DFT results

We ran DFT-PBEsol on P substituting for Se in Se in Pm-3m (1 in 32) (remark: doubtful) and found that its substitution energy is 0.34 eV.
We ran DFT-HSE06 on Pb<sub>3</sub>SnSe<sub>3</sub>Te in P4mm, tetragonal (remark: doubtful: it includes the strain energy of another functional's geometry) and found that its ΔH<sub>f</sub> is -0.51 eV/atom.
When the (10-10) surface of Sc3Pt2Ga3 in P-62m (18.3 Å film) is calculated with DFT (LDA), the density of states N(E) averaged over approximately E<sub>F</sub> ± 0.2 eV is 0.595 states/eV per atom.
We ran DFT-r2SCAN on Al-site Ge (Ge_Al) (site 2 of 3) in InGaAl3P5 in P1, No. 1 (site fraction 1/12) (remark: doubtful) and found that its substitution energy is 2.38 eV.
We ran DFT-r2SCAN on the (11-20) surface of HfAuN in R-3m (10.5 Å film) and found that its surface energy σ is 1.50 J m-2.
When the TaNbC<sub>2</sub> (001) surface in I4<sub>1</sub>/amd, tetragonal (t<sub>film</sub> = 8.9 Å) is calculated with vdW-DF, the calculated energy band gap is 0.00 eV.
When the Cd<sub>2</sub>ZnSSe<sub>2</sub> (110) surface in Cmc2<sub>1</sub>, orthorhombic (t<sub>film</sub> = 18.6 Å) is calculated with HISS (remark: doubtful: it includes the strain energy of another functional's geometry), the surface energy σ is 0.80 J m-2.
We ran HSE12s on Nb<sub>2</sub>W<sub>5</sub>C<sub>7</sub> in P-6m2, hexagonal and found that its density of states N(E) averaged over approximately E<sub>F</sub> ± 0.4 eV is 0.273 states/eV per atom.
We ran DFT-HSE06 on the (100) surface of BaPd2Sb2 in P4/nmm (7.1 Å film) and found that its calculated energy band gap is 0.00 eV.
We ran BEEF-vdW on a (100)-oriented slab of SrS<sub>3</sub> (approximately 13 Å thick, with O on the outermost S sites) (remark: doubtful: the cells may differ in a second way, such as a distortion that only some of them made, so their differences needn't come from the stated change) and found that its ionisation energy is 4.85 eV.
We ran rVV10 on a free-standing 2D crystal of Sb<sub>2</sub>SeTe<sub>2</sub> in P-1, triclinic (N = 2 layers) and found that its energy of cleavage is 0.43 J m-2.
When a Te dopant on an I site in BeZnI<sub>4</sub> in C2, monoclinic (1 out of 24) is calculated with rVV10 (remark: doubtful: it relaxed to a cell whose proportions differ from the given one's by over 8%), the calculated largest E<sub>g</sub> near the Fermi energy is 1.769 eV and the calculated ε(lowest unoccupied) − ε(highest occupied) is 0.503 eV.